{"compound": "one fluorine atom introduced into the amorphous Ti47N33O20 structure", "system": "for 50% equilibrium filling of the most stable site under ideal F2 gas, averaged over the simulated samples", "method": "r2SCAN", "remark": "not checked against measurements; a site's energy may be too low, if the glass itself settled; a most stable site has a host atom moved to another place, and a lower one may have been missed; the glass itself settled at a site, which makes this unsure; a cell of the glass isn't fully settled; a learned potential made the glass", "log₁₀(p/bar) of the gas at 25 °C": -160.8, "log₁₀(p/bar) of the gas at 100 °C": -126.8, "log₁₀(p/bar) of the gas at 400 °C": -66.6}
{"compound": "ligand redistribution HfH2I2(g) + BH3(g) → HfH3I(g) + BH2I(g)", "method": "ωB97M-V//ωB97X-D3(BJ)", "remark": "not checked against measurements", "heat of reaction ΔH at 298 K [kJ mol⁻¹]": 125.8, "Gibbs free energy of the products relative to the reactants at 100 °C and 1 bar [kJ mol⁻¹]": 120.4, "Gibbs free energy of the products relative to the reactants at 200 °C and 1 bar [kJ mol⁻¹]": 118.6, "Gibbs free energy of the products relative to the reactants at 300 °C and 1 bar [kJ mol⁻¹]": 116.6, "Gibbs free energy of the products relative to the reactants at 400 °C and 1 bar [kJ mol⁻¹]": 114.6}
{"compound": "rhombohedral perovskite lanthanum aluminium oxide", "system": "Cr atom occupying an Al lattice site, ground-state configuration in each charge state", "method": "r2SCAN", "remark": "rough, as the host's stress is far from linear; not checked against measurements", "charge-state +1 relaxation volume, Fermi level pinned to the valence band edge [Å^3]": 2.1, "charge-state +1 relaxation volume, Fermi level pinned to the conduction band edge [Å^3]": 1.2}
{"compound": "hafnium(IV) silicate (HfSiO4)", "space_group": "I4_1/amd", "system": "F atom occupying an O lattice site paired with a vacant Hf site, q = 0, S = 1/2, approximately C1 symmetry", "method": "HSE06", "remark": "this charge is never the stable one", "net spin magnetization summed over all F sites [electrons]": 0.00, "net spin magnetization summed over all Hf sites [electrons]": -0.01, "net spin magnetization summed over all O sites [electrons]": 1.01, "net spin magnetization summed over all Si sites [electrons]": -0.01}